Simulation summary

Task: estimate the ωB97X-D3(BJ) result for gaseous ZrMeF (name: fluoro(methyl)zirconium) (remark: a ground state's spin is unsure).
Answer: zero-point energy E_ZP 0.952 eV, harmonic frequency of the softest vibrational mode 112 cm⁻¹ and maximum harmonic vibrational wavenumber 3122 cm⁻¹

Q: What does ωB97X-D3(BJ) give for gaseous OsO3F2⁻ (doublet, anion of: difluorotrioxoosmium)?
A: The zero-point energy E_ZP is 0.356 eV, the harmonic frequency of the softest vibrational mode is 86 cm⁻¹ and the maximum harmonic vibrational wavenumber is 1008 cm⁻¹.

Task: estimate the ωB97X-D3(BJ) result for gaseous SnCl3(NMe2) (name: trichloro(dimethylamido)tin).
Answer: zero-point energy E_ZP 2.348 eV

Task: estimate the ωB97X-D3(BJ) result for gaseous RhCl2(OH) (name: dichloro(hydroxo)rhodium) (remark: a ground state's spin is unsure).
Answer: zero-point energy E_ZP 0.445 eV, harmonic frequency of the softest vibrational mode 99 cm⁻¹ and maximum harmonic vibrational wavenumber 3803 cm⁻¹

Task: estimate the ωB97X-D3(BJ) result for gaseous IrCp(py) (name: (cyclopentadienyl)(pyridine)iridium).
Answer: zero-point energy E_ZP 4.809 eV

Task: estimate the ωB97X-D3(BJ) result for gaseous HfCl4(NHMe2)⁻ (doublet, anion of: tetrachloro(dimethylamine)hafnium).
Answer: zero-point energy E_ZP 2.725 eV

Task: estimate the ωB97X-D3(BJ) result for gaseous RhCp(OH2) (name: aqua(cyclopentadienyl)rhodium).
Answer: zero-point energy E_ZP 2.930 eV

Task: estimate the ωB97X-D3(BJ) result for gaseous VS2⁺ (triplet, rearranged, cation of: vanadium disulfide).
Answer: zero-point energy E_ZP 0.080 eV

Q: What does ωB97X-D3(BJ) give for gaseous BCl2(NHMe)⁺ (doublet, cation of: dichloro(methylamino)borane)?
A: The zero-point energy E_ZP is 1.637 eV.

Q: What does ωB97X-D3(BJ) give for gaseous PdI (name: palladium monoiodide)?
A: The zero-point energy E_ZP is 0.014 eV and the vibrational constant ω_e is 224 cm⁻¹.

Q: What does ωB97X-D3(BJ) give for gaseous ZrCl3(OCH2CF3)⁺ (doublet, rearranged, cation of: trichloro(2,2,2-trifluoroethoxo)zirconium)?
A: The zero-point energy E_ZP is 1.403 eV.

Task: estimate the ωB97X-D3(BJ) result for gaseous Hf(NMe2)3(OEt)⁺ (doublet, cation of: tris(dimethylamido)(ethoxo)hafnium).
Answer: zero-point energy E_ZP 8.589 eV

Task: estimate the ωB97X-D3(BJ) result for gaseous ZnMe(OCH2CF3) (name: methyl(2,2,2-trifluoroethoxo)zinc).
Answer: zero-point energy E_ZP 2.268 eV

Task: estimate the ωB97X-D3(BJ) result for gaseous In(dmp) (name: (3-dimethylaminopropyl)indium).
Answer: zero-point energy E_ZP 4.556 eV

Q: What does ωB97X-D3(BJ) give for gaseous RuHF3⁻ (quartet, anion of: trifluorohydridoruthenium)?
A: The zero-point energy E_ZP is 0.329 eV, the harmonic frequency of the softest vibrational mode is 152 cm⁻¹ and the maximum harmonic vibrational wavenumber is 1948 cm⁻¹.

Q: What does ωB97X-D3(BJ) give for gaseous SiF(OH) (name: fluoro(hydroxo)silicon)?
A: The zero-point energy E_ZP is 0.446 eV.

Q: What does ωB97X-D3(BJ) give for gaseous PCl2(SMe) (name: dichloro(methanethiolato)phosphine)?
A: The zero-point energy E_ZP is 1.191 eV, the harmonic frequency of the softest vibrational mode is 77 cm⁻¹ and the maximum harmonic vibrational wavenumber is 3194 cm⁻¹.

Q: What does ωB97X-D3(BJ) give for gaseous HfCl⁺ (singlet, cation of: hafnium monochloride)?
A: The zero-point energy E_ZP is 0.029 eV and the vibrational constant ω_e is 467 cm⁻¹.

Q: What does ωB97X-D3(BJ) give for gaseous Ta(SH)2 (name: bis(sulfanyl)tantalum) (remark: a ground state's spin is unsure)?
A: The zero-point energy E_ZP is 0.467 eV, the harmonic frequency of the softest vibrational mode is 86 cm⁻¹ and the maximum harmonic vibrational wavenumber is 2500 cm⁻¹.

Q: What does ωB97X-D3(BJ) give for gaseous MgMeCl (name: chloro(methyl)magnesium)?
A: The zero-point energy E_ZP is 0.980 eV, the harmonic frequency of the softest vibrational mode is 109 cm⁻¹ and the maximum harmonic vibrational wavenumber is 3126 cm⁻¹.

Q: What does ωB97X-D3(BJ) give for gaseous dmamp (name: 1-dimethylamino-2-methyl-2-propoxyl radical)?
A: The zero-point energy E_ZP is 5.367 eV.

Q: What does ωB97X-D3(BJ) give for gaseous TaO2I⁻ (doublet, anion of: iododioxotantalum)?
A: The zero-point energy E_ZP is 0.157 eV.

Q: What does ωB97X-D3(BJ) give for gaseous GeCl4(PMe3) (name: tetrachloro(trimethylphosphine)germanium)?
A: The zero-point energy E_ZP is 3.312 eV.

Q: What does ωB97X-D3(BJ) give for gaseous BI2⁻ (singlet, anion of: boron diiodide)?
A: The zero-point energy E_ZP is 0.055 eV.

Task: estimate the ωB97X-D3(BJ) result for gaseous FeF(CO)2 (name: dicarbonylfluoroiron) (remark: a ground state's spin is unsure).
Answer: zero-point energy E_ZP 0.442 eV, harmonic frequency of the softest vibrational mode 40 cm⁻¹ and maximum harmonic vibrational wavenumber 2208 cm⁻¹

Task: estimate the ωB97X-D3(BJ) result for gaseous W(C2H4)(CO)4⁺ (doublet, cation of: tetracarbonyl(ethylene)tungsten).
Answer: zero-point energy E_ZP 2.363 eV

Q: What does ωB97X-D3(BJ) give for gaseous CdI⁺ (singlet, cation of: cadmium monoiodide)?
A: The zero-point energy E_ZP is 0.015 eV and the vibrational constant ω_e is 239 cm⁻¹.

Q: What does ωB97X-D3(BJ) give for gaseous LaCl3⁻ (doublet, anion of: lanthanum trichloride)?
A: The zero-point energy E_ZP is 0.064 eV.

Q: What does ωB97X-D3(BJ) give for gaseous HfCl3(NH3) (name: amminetrichlorohafnium)?
A: The zero-point energy E_ZP is 1.146 eV, the harmonic frequency of the softest vibrational mode is 61 cm⁻¹ and the maximum harmonic vibrational wavenumber is 3614 cm⁻¹.

Task: estimate the ωB97X-D3(BJ) result for gaseous Pt(acac)2⁺ (doublet, cation of: bis(acetylacetonato)platinum).
Answer: zero-point energy E_ZP 6.204 eV

Task: estimate the ωB97X-D3(BJ) result for gaseous Co(EtCp)2⁻ (triplet, anion of: bis(ethylcyclopentadienyl)cobalt).
Answer: zero-point energy E_ZP 7.561 eV

Task: estimate the ωB97X-D3(BJ) result for gaseous CuCl(NMe3) (name: chloro(trimethylamine)copper).
Answer: zero-point energy E_ZP 3.404 eV